Formula	Space group	System	Theory	Remark	Calculated VBM–CBM gap [eV]	lab value
Hf3Nb3Pd4Al6	Amm2	-	hybrid DFT (HSE06)	-	0.00	-
HfPd2Cu	I4/mmm	(100) surface, 7.9 Å film	r2SCAN+SOC	-	0.00	-
PtAg2Cu4	R3m	(11-20) surface, 6.8 Å film	hybrid DFT (HSE06)	-	0.00	-
CrNa₃SiCO₇	P2₁/m, #11	-	HISS	-	5.99	-
(110)-oriented yttrium hexaboride surface	Pm-3m, #221	5.8 Å thin film	hybrid DFT (HSE06)	-	0.00	-
(11-20)-oriented Zn₄HgS₂Te₃ surface	R3m, #160	4.1 Å thin film	DFT (LDA)	-	2.58	-
intermetallic Mg₄Sn₃	Immm, #71	-	hybrid DFT (HSE06)	-	0.00	-
Ge2Si2C	Cm	(010) surface, 7.2 Å film	hybrid DFT (HSE06)	-	0.64	-
Mg₂CdZnS₄ (magnesium cadmium zinc sulfide)	Cm, #8	-	HSEsol	-	3.14	-
Sc2RhGeSi	C2/m	(001) surface, 8.4 Å film	hybrid DFT (HSE06)	-	0.00	-
(001)-oriented CrLiGe₂O₆ surface	C2/c, #15	10.2 Å thin film	DFT (r2SCAN)	-	1.25	-
CrGaSe₃ (chromium gallium selenide)	Cmc2₁, #36	-	hybrid DFT (HSE06)	doubtful: the run may have ended in a false, metastable or unconverged electronic or spin state	1.14	-
HfCoSi (hafnium cobalt silicide)	Pnma, #62	(001)-oriented surface, 10.5 Å thin film	hybrid DFT (HSE06)	-	0.00	-
Hf₂TiMoN₂ (hafnium titanium molybdenum nitride)	Amm2, #38	(010)-oriented surface, 7.5 Å thin film	HISS	-	0.00	-
(101)-oriented chromium monosilicide surface	P4/nmm, #129	10.3 Å thin film	HISS	-	0.00	bulk CrSi (P213): band gap = 0 eV (metallic, no gap)
MgCu₂Se₂ (magnesium copper selenide)	R-3m, #166	(11-20)-oriented surface, 11.7 Å thin film	HSEsol	-	1.54	-
(11-20)-oriented intermetallic Ru₂RhCo₃ surface	P3m1, #156	3.9 Å thin film	hybrid DFT (HSE06)	-	0.00	-
Zr2N2Te	P63/mmc	(11-20) surface, 3.7 Å film	HISS	-	1.89	-
(101)-oriented intermetallic Ti₅Fe₄Ga surface	P4/mmm, #123	11.5 Å thin film	r2SCAN-L	-	0.00	-
(010)-oriented InBi₂S₄I surface	C2/m, #12	9.8 Å thin film	HISS+SOC	-	1.86	-
Au₂SnSb (gold tin antimonide)	R3m, #160	(11-20)-oriented surface, 6.2 Å thin film	HISS+SOC	-	0.00	-
(001)-oriented intermetallic In₈GaBi₂ surface	Immm, #71	8.1 Å thin film	hybrid DFT (HSE06)	-	0.00	-
Al2SeSCl2	Pm	-	HSE06+D3	-	4.71	-
BaCo₂O₃ (barium cobalt oxide)	P2/m, #10	-	DFT (r2SCAN)	-	0.00	-